B2 NiAl [Pm-3m], (110) surface, 12.3 Å film by PBEsol (remark: doubtful: it includes the strain energy of another functional's geometry) => surface energy 1.85 J/m²
Ta₂O₅ [Pmmn], (010) facet, 13.1 Å slab by PBEsol (remark: doubtful: it includes the strain energy of another functional's geometry) => surface energy 0.88 J/m²
L10 FeNi, (110) facet, 14.0 Å slab by r2SCAN (remark: doubtful: it includes the strain energy of another functional's geometry) => surface energy 2.57 J/m²
NiAs-type NiTe [P6₃/mmc], (101̄0) facet, 13.8 Å slab by CHGNet 0.3.0 (machine-learned potential) => surface energy 0.32 J/m²
Al₄CuRu [I422], (100) facet, 12.0 Å slab by PBEsol (remark: doubtful: it includes the strain energy of another functional's geometry) => surface energy 1.81 J/m²
In5As2Sb3 [R3m], (11-20) surface, 9.0 Å film by PBEsol => surface energy 0.43 J/m²
TaP [P6̄m2], (112̄0) facet, 11.5 Å slab by PBEsol => surface energy 2.86 J/m²
ordered Zr₀.₅Ti₀.₅O₂ [Pmn2₁], (100) facet, 5.8 Å slab by PBEsol => surface energy 0.38 J/m²